Simulation summary

| Crystal | Space group | System | Theory | Remark | Result |
|---|---|---|---|---|---|
| a-Ga-Zn-O (Ga:Zn = 1:5) containing an O_i defect | - | where, in charge state 0, a peroxide bond joins an O with 1.93 and 2.08 Å bonds to Zn and an O with 1.94 and 1.98 Å bonds to Zn, E$_{F}$ at the conduction band bottom, referenced to half the energy of O$_{2}$ | HISS | a learned potential made the glass; not checked against measurements, and a related check on crystals missed; a single hole may be bound too weakly; one site in one model; a lower form of another sort isn't counted | formation energy in charge state -1 -0.09 eV |
| hydroxylated m-ZrO$_{2}$(-111), bridging OH coverage 4.5 nm⁻² | - | reaction O-H* + HfCl4 → O-HfCl3* + HCl at a full inhibitor layer of butylphosphonic acid (bound by BuPO3H2 + OH* → PC4H10O3* + H2O; 4.5 per nm²), less one molecule per cell,, cell footprint 1.33 nm² | ωB97M-V//r²SCAN+rVV10 | not checked against measurements; other bonds change too; the reference layer relaxed to a lower form; the separated products may be too high | reaction energy from the separated reactants to the separated products -0.38 eV |
| pristine AlN (10-10) facet | - | surface Al atom (bonded to 3 N, and to Cl of the adsorbate; 0.1 Å below the adsorbate-free surface's top heavy atom) beside reacted BCl3 (split into BCl2 (on Al and N) and Cl (on Al)), areal coverage of 1.08 per square nanometer | r²SCAN on r²SCAN+rVV10 geometries | other products may be lower | Bader charge on Al in the ground state 2.39 e; final-state partial charge on Al from Bader analysis, including the charge of the core hole 2.56 e |
| Cl2 adsorbed on α-quartz SiO2(0001) with 9.7 geminal silanols per nm² | - | coverage 0.70 per nm², intact | r²SCAN+rVV10 | - | net Bader charge of the adsorbate -0.01 e; ΔE$_{vac}$ on adsorption -0.02 eV |
| tetragonal polymorph of Hf$_{0.5}$Zr$_{0.5}$O$_{2}$ (P42/nmc) with cerium replacing 6.25% of the host cations | - | ε$_{xx}$ = ε$_{yy}$ = -2% referred to the polar phase's (111) plane, this phase's own lowest-energy orientation, one SQS realization, Hf$_{15}$Zr$_{15}$Ce$_{2}$O$_{64}$ | HSE06 on r²SCAN+rVV10 geometries | not checked against measurements; the tetragonal cell is distorted, and is tetragonal only on average | top of the occupied states relative to that of the polar orthorhombic Pca2_1 film, anion-aligned -0.16 eV; E$_{CBM}$ − E$_{CBM}$(polar Pca21 film), aligned at the anions -0.20 eV |
| GaP (gallium phosphide) | - | silicon-on-gallium substitution, charge state +1 | HSE06 | - | direction-independent on-site spring constant k of silicon 14.7 eV/Å² |
| amorphous Ga$_{2}$O$_{3}$ | - | Ga atom (bonded to 4 O; to 5 O without the defect; 3.86 Å from the defect) at an O vacancy (charge 0; the missing O was bonded to 3 Ga; nearest metals Ga at 1.2 Å, Ga at 1.9 Å, Ga at 2.5 Å, Ga at 3.3 Å and Ga at 3.4 Å) | r2SCAN | such values missed their lab check; a learned potential made the glass; includes a lasting rearrangement of the glass | nuclear quadrupole coupling constant C_Q of ⁷¹Ga -26.6 MHz; η (EFG) 0.22 |
| ZnInGaO4 | R3m | Na on In's site, ordered model, charge -2, no free-carrier scattering, 1e20 defects/cm³ | HSE06 (partly with r²SCAN force constants) + T-matrix and Boltzmann transport | the same calculation in r2SCAN missed its lab check on dopants that give free carriers; the defect's scattering is probably a little low; the change in the bonds probably reaches beyond the atoms calculated; the real, disordered material conducts heat much less well | κ$_{lat}$ perpendicular to c at 300 K 23.5 W/(m·K); κ$_{L}$ ∥ c at 300 K 17.6 W/(m·K) |
| amorphous In-Ga-Zn oxide (In:Ga:Zn = 5:1:3) | - | Zn atom (bonded to 4 O; 3.95 Å from the defect) at an O vacancy (charge +2; the missing O was bonded to 4 In; nearest metals In at 2.2 Å, In at 2.4 Å, In at 2.4 Å, In at 2.4 Å and Zn at 3.6 Å) | HSE06 on r²SCAN geometries | such values missed their lab check; a learned potential made the glass | ⁶⁷Zn C_Q -24.8 MHz |
| the gas-phase ion-pair formation e⁻ + AsF2Cl → AsFCl⁺ + F⁻ + e⁻ | - | - | B2GP-PLYP-D3(BJ)//ωB97X-D3(BJ) | not checked against measurements | thermodynamic threshold energy at 0 K 10.14 eV |
| As in place of one Al atom in the top plane of the Al/Ni-terminated NiAl(110) surface | - | - | rev-vdW-DF2 | - | height h of As above the top atoms of the bare surface 0.13 Å; displacement Δr of As from its nominal lattice site 0.13 Å; shortest As–Ni distance 2.47 Å; shortest As–Al distance 2.92 Å; QTAIM charge of As -0.30 e; maximal displacement magnitude among host atoms 0.08 Å |
| isolated neutral Rh–Ir atom pair | - | lowest-lying state found, measured from the free-atom dissociation limit | scalar-relativistic LDA | not checked against measurements | interatomic potential at 0.9 Å 403.4 eV; interatomic potential at 1 Å 240.3 eV |
| W substitution for Ti at the (113) TB of C54 TiSi$_{2}$ | - | 0.72 nm² of boundary area per solute atom, cell axes in order of increasing length a, b, c | PBEsol | not checked against measurements; the fracture surfaces are metastable | Rice-Wang strengthening energy per solute atom (positive = strengthening, negative = embrittling), solute in its most stable site on either fracture surface -0.17 eV |
| NiO (bulk) | Fm-3m | etch reaction NiO(s) + 2 HCOOH(g) → Ni(HCOO)2(g) + H2O(g) | rev-vdW-DF2//r²SCAN+rVV10 | only r2SCAN+rVV10 has a lab check's verdict; another spin state is close in energy | overall reaction energy per atom removed 1.18 eV |
| monoclinic HfO2 | P21/c | Y on Hf's site, charge -1, atom: Hf with 7 O at 2.03 to 2.25 Å, 3.3 Å from the defect | HSE06 ΔSCF on r²SCAN geometries | such values missed their lab check, which had only other elements; the frozen core may make Hf's shifts 10 to 20% too large | binding-energy shift of the Hf 4f photoemission peak from its position in the defect-free material -0.32 eV |
| a-In-Zn-O (In:Zn = 1:5) containing an H_i defect | - | mean across sites | HSE06 (relaxed in HSE06) | a learned potential made the glass; not checked against measurements; leaves out levels buried in the valence band, so may be too shallow; some of its traps are shallow in r2SCAN, and may ionise in a larger cell | filled Kohn-Sham defect level relative to the conduction band minimum (charge -1, as a hydroxyl beside two trapped electrons) -0.64 eV |
| gas-phase dissociative ionization e⁻ + GaMe2(NH2) → GaMe2⁺ + NH2 + 2 e⁻ | - | - | ωB97M-V//ωB97X-D3(BJ) | not checked against measurements | thermodynamic threshold energy at 0 K 9.86 eV |
| the reaction NH3* → NH2* + H* on Ru(0001) precovered with 2.9 tmm per nm² | - | 1.02 nm² cell, tmm: trimethylenemethane | harmonic transition-state theory on RPBE//rev-vdW-DF2 | the reactant is unbound in this method, so this means little | log10 of the forward rate coefficient in s⁻¹ at 200 °C 3.7; log10 of the forward rate coefficient in s⁻¹ at 300 °C 5.4; log10 of the forward rate coefficient in s⁻¹ at 400 °C 6.6 |
| pristine (100) facet of Cu | - | ordered monolayer of the sulfonic acid C18H38O3S (R-SO3H → RSO3* + ½ H2, R = octadecyl) | BEEF-vdW on rev-vdW-DF2 geometries | not checked against measurements; a small difference, which magnifies errors | reaction energy per additional molecule as coverage goes from 3.94 to 4.51 nm⁻² (negative if favourable) -4.8 eV; reaction energy per additional molecule as coverage goes from 4.51 to 5.26 nm⁻² (negative if favourable) 1.3 eV |
| gas-phase reaction Mg(OEt)2 → MgH(OEt) + MeCHO | - | - | ωB97M(2)//PBE0-D3(BJ) | not checked against measurements; the saddle lies below the separated products | H$_{TS}$ − H$_{reactants}$ at 298 K, single step 131.5 kJ/mol |
| amorphous oxide of In and Ga in the atomic ratio 2:1 | - | Ga atom (bonded to 4 O; to 5 O without the defect; 3.22 Å from the defect) at an O vacancy holding one H (charge -1; as H on metal; the missing O was bonded to 2 In and 1 Ga; nearest metals In at 1.8 Å, In at 2.2 Å, Ga at 2.9 Å, Ga at 3.2 Å and Ga at 3.2 Å) | r2SCAN | such values missed their lab check; a learned potential made the glass; it may ionize in a larger cell; metals trap two of the electrons, and in HSE06 such forms are almost never as stable as charge +1; the sign means little, as η is near 1 | nuclear quadrupole coupling constant C_Q of ⁷¹Ga -17.9 MHz; η (EFG) 0.97 |
| polar orthorhombic (Pca21) ZrO2 with Sc on 6.25% of the cation sites and compensating vacancies on 1.56% of the O sites | - | clamped to the polar phase's (001) plane at +3% biaxial strain, in its own lowest orientation, one quasi-random Zr30Sc2O63 cell | r2SCAN | not checked against measurements | ΔE relative to the polar Pca2_1 film -22.8 meV per formula unit |
| Si | - | sulfur–oxygen defect pair ($\mathrm{S_{Si}}$–$\mathrm{O_{i}}$), charge +1, spin 1/2, about C1 symmetry, nucleus: S with 3 Si at 2.26 to 2.36 Å, part of the defect, 2.93 Å from the atom with the most spin | DD-PBE0 on HSE06 geometries | the isotropic part lacks core polarization | isotropic component of the sulfur-33 hyperfine interaction 134 MHz; uniaxial hyperfine constant (A∥ − a)/2 of sulfur-33 1.23 MHz |
| GaAs (gallium arsenide) | - | rhenium-on-gallium substitution | G₀W₀@r²SCAN + r²SCAN relaxation energies | spin-orbit coupling matters here, and is left out; less sure for a partly filled d or f shell; not converged with the cell's size; not checked against measurements | (0/+1) charge transition level above the VBM 0.36 eV |
| SiH2Cl2 adsorbed on Si-terminated TaSi2(10-12) | - | - | detailed balance with unit sticking on r²SCAN+rVV10//rev-vdW-DF2 | the same calculation in rev-vdW-DF2 missed its lab check on binding energies; some starts fell apart, so it may be short-lived | log10 of the desorption rate constant in s⁻¹ at 200 °C 7.5; log10 of the desorption rate constant in s⁻¹ at 300 °C 9.1; log10 of the desorption rate constant in s⁻¹ at 400 °C 10.2 |
| amorphous In-Ga-Zn oxide (In:Ga:Zn = 3:1:2) | - | O atom (bonded to 1 In and 3 Zn; 3.50 Å from the defect) at interstitial H (charge -1; as a hydroxyl; nearest metals Zn at 2.4 Å, Zn at 2.4 Å, Zn at 2.6 Å, In at 2.6 Å and In at 2.7 Å) | r2SCAN | not checked against measurements; a learned potential made the glass; it may ionize in a larger cell; metals trap two of the electrons, and in HSE06 such forms are almost never as stable as charge +1; without the cell's charged background, about 0.2 eV higher per unit of positive charge; with the core hole its sign may differ | O 1s BE shift (initial state only) vs. mean O BE of the defect-free film -0.46 eV; initial-state contribution to the O 1s binding energy shift, referenced to the same atom with no defect present 0.04 eV |
| MoOCl$_{4}$* → MoOCl$_{3}$* + Cl* on O-precovered, Si-terminated tetragonal MoSi$_{2}$(112) (12.1 O/nm²) | - | 1.24 nm² of surface per periodic cell | RPBE//rev-vdW-DF2 | the layer has a lower arrangement that the search missed; the surface itself rearranges; may include a further rebuilding of the surface; any barrier to entering the layer is left out; the top lies below the separated reactants or products | apparent activation barrier, referenced to the gas-phase reactant -0.58 eV |
| single O-for-Ni substitution (site depth 0.7 Å) in Ni-terminated δ-Ni$_{2}$Si(100) | - | O relaxes to an off-site position, axes chosen so that b < a < c | rev-vdW-DF2 | - | height h of O above the top atoms of the bare surface 0.85 Å; displacement Δr of O from its nominal lattice site 2.22 Å; shortest O–Si distance 1.65 Å; shortest O–Ni distance 1.86 Å; QTAIM charge of O -1.25 e; maximal displacement magnitude among host atoms 0.35 Å |
| gaseous SiF2(NHtBu)⁻ | - | singlet, anion of: (tert-butylamido)difluorosilicon | ωB97X-D3(BJ) | - | zero point energy (ZPE) 3.906 eV |
| BN(CH3)2 adsorbed on Mo(321) | - | - | rev-vdW-DF2 | - | d$_{min}$(B–Mo), adsorbate B to surface Mo 2.26 Å; d$_{min}$(N–Mo), adsorbate N to surface Mo 2.30 Å; B-N bond length of the adsorbed species 1.50 Å; maximum N–C bond distance in the adsorbate 1.48 Å |
| isolated neutral Mo–Ag atom pair | - | lowest-lying state found, measured from the free-atom dissociation limit | scalar-relativistic ωB97M-V | not checked against measurements | interatomic potential at 1.3 Å 54.68 eV; interatomic potential at 1.4 Å 36.33 eV; interatomic potential at 1.5 Å 24.28 eV; interatomic potential at 1.6 Å 16.00 eV; interatomic potential at 1.8 Å 6.573 eV; interatomic potential at 2 Å 2.088 eV |
| WSi$_{2}$ (tungsten silicide) | I4/mmm, #139 | free-standing (001) slab, 0.39 nm thick,, 3-atomic-layer slab, both surfaces Si-terminated, unrelaxed spacing of 1.29 Å to the subsurface W layer, T = 300 K, transport along [010] | r2SCAN | not checked against measurements; a lower magnetic state may have been missed | ballistic conductance per unit width G/W 7.49 G₀/nm; ballistic conductance per unit cross-sectional area 1.49 ×10¹⁵ S/m²; ballistic conductance per unit area normalised by its bulk value 11.6; bulk-normalized conductivity (CRTA, same τ as bulk) 8.99 |